Computed values

When the gas-phase reaction Se(OEt)2 → SeH(OEt) + MeCHO is calculated with transition-state theory on CCSD(T)//PBE0-D3(BJ) (remark: not checked against measurements), the log10 of the high-pressure-limit unimolecular rate constant k∞ in s⁻¹ at 200 °C is -7.8, the log10 of the high-pressure-limit unimolecular rate constant k∞ in s⁻¹ at 300 °C is -4.1 and the log10 of the high-pressure-limit unimolecular rate constant k∞ in s⁻¹ at 400 °C is -1.5.
We ran transition-state theory on CCSD(T)//PBE0-D3(BJ) on the gas-phase reaction Al(OiPr)3 → Al(OH)(OiPr)2 + propene (remark: not checked against measurements) and found that its log10 of the high-pressure-limit unimolecular rate constant k∞ in s⁻¹ at 200 °C is -15.1, its log10 of the high-pressure-limit unimolecular rate constant k∞ in s⁻¹ at 300 °C is -9.9 and its log10 of the high-pressure-limit unimolecular rate constant k∞ in s⁻¹ at 400 °C is -6.2.
We ran transition-state theory on PBE0-D3(BJ) on the gas-phase reaction Mo(O)HBr2 → MoOBr + HBr (remark: not checked against measurements; the saddle lies below the separated products; the products need a change of spin) and found that its log10 of the high-pressure-limit unimolecular rate constant k∞ in s⁻¹ at 200 °C is -11.1, its log10 of the high-pressure-limit unimolecular rate constant k∞ in s⁻¹ at 300 °C is -6.7 and its log10 of the high-pressure-limit unimolecular rate constant k∞ in s⁻¹ at 400 °C is -3.7.
When the gas-phase reaction Sn(iBu)4 → SnH(iBu)3 + Me2C=CH2 is calculated with transition-state theory on PBE0-D3(BJ) (remark: not checked against measurements), the log10 of the high-pressure-limit unimolecular rate constant k∞ in s⁻¹ at 200 °C is -18.4, the log10 of the high-pressure-limit unimolecular rate constant k∞ in s⁻¹ at 300 °C is -12.8 and the log10 of the high-pressure-limit unimolecular rate constant k∞ in s⁻¹ at 400 °C is -8.9.
When the gas-phase reaction Pb(OtBu)4 → Pb(OH)(OtBu)3 + Me2C=CH2 is calculated with transition-state theory on ωB97M-V (remark: not checked against measurements), the log10 of the high-pressure-limit unimolecular rate constant k∞ in s⁻¹ at 200 °C is -11.5, the log10 of the high-pressure-limit unimolecular rate constant k∞ in s⁻¹ at 300 °C is -6.9 and the log10 of the high-pressure-limit unimolecular rate constant k∞ in s⁻¹ at 400 °C is -3.7.
When the gas-phase reaction GeMe3(OtBu) → GeMe3(OH) + Me2C=CH2 is calculated with transition-state theory on CCSD(T)//PBE0-D3(BJ) (remark: not checked against measurements), the log10 of the high-pressure-limit unimolecular rate constant k∞ in s⁻¹ at 200 °C is -13.9, the log10 of the high-pressure-limit unimolecular rate constant k∞ in s⁻¹ at 300 °C is -9.0 and the log10 of the high-pressure-limit unimolecular rate constant k∞ in s⁻¹ at 400 °C is -5.6.
We ran transition-state theory on PBE0-D3(BJ) on the gas-phase reaction Ta(NEt2)5 → TaH(NEt2)4 + EtN=CHMe (remark: not checked against measurements) and found that its log10 of the high-pressure-limit unimolecular rate constant k∞ in s⁻¹ at 200 °C is -4.2, its log10 of the high-pressure-limit unimolecular rate constant k∞ in s⁻¹ at 300 °C is -1.2 and its log10 of the high-pressure-limit unimolecular rate constant k∞ in s⁻¹ at 400 °C is 1.0.
We ran transition-state theory on ωB97M(2)//PBE0-D3(BJ) on the gas-phase reaction V(OMe)4 → VH(OMe)3 + HCHO (remark: not checked against measurements; the saddle lies below the separated products) and found that its log10 of the high-pressure-limit unimolecular rate constant k∞ in s⁻¹ at 200 °C is -11.0, its log10 of the high-pressure-limit unimolecular rate constant k∞ in s⁻¹ at 300 °C is -6.6 and its log10 of the high-pressure-limit unimolecular rate constant k∞ in s⁻¹ at 400 °C is -3.5.
When the gas-phase reaction SbH2(vinyl) → SbH + C2H4 is calculated with transition-state theory on PBE0-D3(BJ) (remark: not checked against measurements; the products need a change of spin), the log10 of the high-pressure-limit unimolecular rate constant k∞ in s⁻¹ at 200 °C is -1.5, the log10 of the high-pressure-limit unimolecular rate constant k∞ in s⁻¹ at 300 °C is 1.1 and the log10 of the high-pressure-limit unimolecular rate constant k∞ in s⁻¹ at 400 °C is 2.9.
When the gas-phase reaction B(vinyl)Cl2 → BHCl2 + C2H2 is calculated with transition-state theory on PBE0-D3(BJ) (remark: not checked against measurements), the log10 of the high-pressure-limit unimolecular rate constant k∞ in s⁻¹ at 200 °C is -14.6, the log10 of the high-pressure-limit unimolecular rate constant k∞ in s⁻¹ at 300 °C is -9.7 and the log10 of the high-pressure-limit unimolecular rate constant k∞ in s⁻¹ at 400 °C is -6.2.
When the gas-phase reaction Cu(NMe2) → CuH + MeN=CH2 is calculated with transition-state theory on CCSD(T)//PBE0-D3(BJ) (remark: not checked against measurements), the log10 of the high-pressure-limit unimolecular rate constant k∞ in s⁻¹ at 200 °C is -1.5, the log10 of the high-pressure-limit unimolecular rate constant k∞ in s⁻¹ at 300 °C is 1.1 and the log10 of the high-pressure-limit unimolecular rate constant k∞ in s⁻¹ at 400 °C is 3.0.
When the gas-phase reaction Te(NHMe)2 → TeH(NHMe) + HN=CH2 is calculated with transition-state theory on PBE0-D3(BJ) (remark: not checked against measurements), the log10 of the high-pressure-limit unimolecular rate constant k∞ in s⁻¹ at 200 °C is -7.7, the log10 of the high-pressure-limit unimolecular rate constant k∞ in s⁻¹ at 300 °C is -4.0 and the log10 of the high-pressure-limit unimolecular rate constant k∞ in s⁻¹ at 400 °C is -1.4.
When the gas-phase reaction ZrCp2(OtBu)2 → ZrCp2(OH)(OtBu) + Me2C=CH2 is calculated with transition-state theory on r2SCAN-D4//PBE0-D3(BJ) (remark: not checked against measurements), the log10 of the high-pressure-limit unimolecular rate constant k∞ in s⁻¹ at 200 °C is -12.1, the log10 of the high-pressure-limit unimolecular rate constant k∞ in s⁻¹ at 300 °C is -7.6 and the log10 of the high-pressure-limit unimolecular rate constant k∞ in s⁻¹ at 400 °C is -4.5.
When the gas-phase reaction GeMe3(NHiPr) → GeHMe3 + HN=CMe2 is calculated with transition-state theory on CCSD(T)//PBE0-D3(BJ) (remark: not checked against measurements), the log10 of the high-pressure-limit unimolecular rate constant k∞ in s⁻¹ at 200 °C is -20.5, the log10 of the high-pressure-limit unimolecular rate constant k∞ in s⁻¹ at 300 °C is -14.6 and the log10 of the high-pressure-limit unimolecular rate constant k∞ in s⁻¹ at 400 °C is -10.5.
We ran transition-state theory on ωB97M(2)//PBE0-D3(BJ) on the gas-phase reaction Ta(OMe)5 → TaH(OMe)4 + HCHO (remark: not checked against measurements; the saddle lies below the separated products) and found that its log10 of the high-pressure-limit unimolecular rate constant k∞ in s⁻¹ at 200 °C is -8.8, its log10 of the high-pressure-limit unimolecular rate constant k∞ in s⁻¹ at 300 °C is -4.9 and its log10 of the high-pressure-limit unimolecular rate constant k∞ in s⁻¹ at 400 °C is -2.2.
When the gas-phase reaction NiHBr → Ni + HBr is calculated with transition-state theory on r2SCAN-D4//PBE0-D3(BJ) (remark: not checked against measurements; the saddle lies below the separated products; a ground state's spin is unsure; the program warned about an electronic state), the log10 of the high-pressure-limit unimolecular rate constant k∞ in s⁻¹ at 200 °C is -9.5, the log10 of the high-pressure-limit unimolecular rate constant k∞ in s⁻¹ at 300 °C is -5.3 and the log10 of the high-pressure-limit unimolecular rate constant k∞ in s⁻¹ at 400 °C is -2.3.
We ran transition-state theory on PBE0-D3(BJ) on the gas-phase reaction AlH2(NMe2) → AlH + HNMe2 (remark: not checked against measurements) and found that its log10 of the high-pressure-limit unimolecular rate constant k∞ in s⁻¹ at 200 °C is -15.8, its log10 of the high-pressure-limit unimolecular rate constant k∞ in s⁻¹ at 300 °C is -10.6 and its log10 of the high-pressure-limit unimolecular rate constant k∞ in s⁻¹ at 400 °C is -6.9.
When the gas-phase reaction PH2(iBu) → PH + isobutane is calculated with transition-state theory on ωB97M-V//PBE0-D3(BJ) (remark: not checked against measurements; the program warned about an electronic state; the products need a change of spin), the log10 of the high-pressure-limit unimolecular rate constant k∞ in s⁻¹ at 200 °C is -14.7, the log10 of the high-pressure-limit unimolecular rate constant k∞ in s⁻¹ at 300 °C is -9.8 and the log10 of the high-pressure-limit unimolecular rate constant k∞ in s⁻¹ at 400 °C is -6.3.
We ran transition-state theory on ωB97M(2)//PBE0-D3(BJ) on the gas-phase reaction Zn(OEt)2 → ZnH(OEt) + MeCHO (remark: not checked against measurements) and found that its log10 of the high-pressure-limit unimolecular rate constant k∞ in s⁻¹ at 200 °C is -3.5, its log10 of the high-pressure-limit unimolecular rate constant k∞ in s⁻¹ at 300 °C is -0.5 and its log10 of the high-pressure-limit unimolecular rate constant k∞ in s⁻¹ at 400 °C is 1.5.
We ran transition-state theory on CCSD(T)//PBE0-D3(BJ) on the gas-phase reaction Mg(OEt)2 → Mg(OH)(OEt) + C2H4 (remark: not checked against measurements) and found that its log10 of the high-pressure-limit unimolecular rate constant k∞ in s⁻¹ at 200 °C is -15.7, its log10 of the high-pressure-limit unimolecular rate constant k∞ in s⁻¹ at 300 °C is -10.5 and its log10 of the high-pressure-limit unimolecular rate constant k∞ in s⁻¹ at 400 °C is -6.9.
We ran transition-state theory on ωB97M-V//PBE0-D3(BJ) on the gas-phase reaction Lu(OEt)3 → LuH(OEt)2 + MeCHO (remark: not checked against measurements; the saddle lies below the separated products) and found that its log10 of the high-pressure-limit unimolecular rate constant k∞ in s⁻¹ at 200 °C is -6.4, its log10 of the high-pressure-limit unimolecular rate constant k∞ in s⁻¹ at 300 °C is -2.0 and its log10 of the high-pressure-limit unimolecular rate constant k∞ in s⁻¹ at 400 °C is 1.1.
We ran transition-state theory on PBE0-D3(BJ) on the gas-phase reaction GeMe3(NiPr2) → GeMe3(NHiPr) + propene (remark: not checked against measurements) and found that its log10 of the high-pressure-limit unimolecular rate constant k∞ in s⁻¹ at 200 °C is -15.5, its log10 of the high-pressure-limit unimolecular rate constant k∞ in s⁻¹ at 300 °C is -10.5 and its log10 of the high-pressure-limit unimolecular rate constant k∞ in s⁻¹ at 400 °C is -6.9.
When the gas-phase reaction Y(OEt)3 → Y(OH)(OEt)2 + C2H4 is calculated with transition-state theory on PBE0-D3(BJ) (remark: not checked against measurements), the log10 of the high-pressure-limit unimolecular rate constant k∞ in s⁻¹ at 200 °C is -17.1, the log10 of the high-pressure-limit unimolecular rate constant k∞ in s⁻¹ at 300 °C is -11.8 and the log10 of the high-pressure-limit unimolecular rate constant k∞ in s⁻¹ at 400 °C is -8.0.
When the gas-phase reaction GeMe3(NHtBu) → GeMe3(NH2) + Me2C=CH2 is calculated with transition-state theory on PBE0-D3(BJ) (remark: not checked against measurements), the log10 of the high-pressure-limit unimolecular rate constant k∞ in s⁻¹ at 200 °C is -16.3, the log10 of the high-pressure-limit unimolecular rate constant k∞ in s⁻¹ at 300 °C is -11.1 and the log10 of the high-pressure-limit unimolecular rate constant k∞ in s⁻¹ at 400 °C is -7.5.
When the gas-phase reaction AlH2(NHMe) → AlH3 + HN=CH2 is calculated with transition-state theory on CCSD(T)//PBE0-D3(BJ) (remark: not checked against measurements; the saddle lies below the separated products), the log10 of the high-pressure-limit unimolecular rate constant k∞ in s⁻¹ at 200 °C is -5.5, the log10 of the high-pressure-limit unimolecular rate constant k∞ in s⁻¹ at 300 °C is -2.3 and the log10 of the high-pressure-limit unimolecular rate constant k∞ in s⁻¹ at 400 °C is 0.0.
When the gas-phase reaction Pb(OiPr)4 → Pb(OH)(OiPr)3 + propene is calculated with transition-state theory on r2SCAN-D4//ωB97M-V (remark: not checked against measurements), the log10 of the high-pressure-limit unimolecular rate constant k∞ in s⁻¹ at 200 °C is -10.5, the log10 of the high-pressure-limit unimolecular rate constant k∞ in s⁻¹ at 300 °C is -6.2 and the log10 of the high-pressure-limit unimolecular rate constant k∞ in s⁻¹ at 400 °C is -3.1.
When the gas-phase reaction Ti(vinyl)Cl3 → TiHCl3 + C2H2 is calculated with transition-state theory on ωB97M-V (remark: not checked against measurements; the saddle lies below the separated products), the log10 of the high-pressure-limit unimolecular rate constant k∞ in s⁻¹ at 200 °C is -6.7, the log10 of the high-pressure-limit unimolecular rate constant k∞ in s⁻¹ at 300 °C is -3.2 and the log10 of the high-pressure-limit unimolecular rate constant k∞ in s⁻¹ at 400 °C is -0.7.
When the gas-phase reaction ZnCl(NEt2) → ZnCl(NHEt) + C2H4 is calculated with transition-state theory on PBE0-D3(BJ) (remark: not checked against measurements), the log10 of the high-pressure-limit unimolecular rate constant k∞ in s⁻¹ at 200 °C is -15.9, the log10 of the high-pressure-limit unimolecular rate constant k∞ in s⁻¹ at 300 °C is -10.7 and the log10 of the high-pressure-limit unimolecular rate constant k∞ in s⁻¹ at 400 °C is -7.1.
We ran transition-state theory on PBE0-D3(BJ) on the gas-phase reaction Ta(NtBu)(NEt2)3 → Ta(NtBu)H(NEt2)2 + EtN=CHMe (remark: not checked against measurements) and found that its log10 of the high-pressure-limit unimolecular rate constant k∞ in s⁻¹ at 200 °C is -7.1, its log10 of the high-pressure-limit unimolecular rate constant k∞ in s⁻¹ at 300 °C is -3.6 and its log10 of the high-pressure-limit unimolecular rate constant k∞ in s⁻¹ at 400 °C is -1.1.
When the gas-phase reaction B(iPr)3 → BH(iPr)2 + propene is calculated with transition-state theory on CCSD(T)//PBE0-D3(BJ) (remark: not checked against measurements), the log10 of the high-pressure-limit unimolecular rate constant k∞ in s⁻¹ at 200 °C is -2.1, the log10 of the high-pressure-limit unimolecular rate constant k∞ in s⁻¹ at 300 °C is 0.5 and the log10 of the high-pressure-limit unimolecular rate constant k∞ in s⁻¹ at 400 °C is 2.4.
When the gas-phase reaction Zr(OMe)3(OtBu) → Zr(OH)(OMe)3 + Me2C=CH2 is calculated with transition-state theory on r2SCAN-D4//PBE0-D3(BJ) (remark: not checked against measurements), the log10 of the high-pressure-limit unimolecular rate constant k∞ in s⁻¹ at 200 °C is -12.0, the log10 of the high-pressure-limit unimolecular rate constant k∞ in s⁻¹ at 300 °C is -7.5 and the log10 of the high-pressure-limit unimolecular rate constant k∞ in s⁻¹ at 400 °C is -4.4.
When the gas-phase reaction Ge(NEtMe)4 → Ge(NHMe)(NEtMe)3 + C2H4 is calculated with transition-state theory on PBE0-D3(BJ) (remark: not checked against measurements), the log10 of the high-pressure-limit unimolecular rate constant k∞ in s⁻¹ at 200 °C is -16.2, the log10 of the high-pressure-limit unimolecular rate constant k∞ in s⁻¹ at 300 °C is -10.9 and the log10 of the high-pressure-limit unimolecular rate constant k∞ in s⁻¹ at 400 °C is -7.2.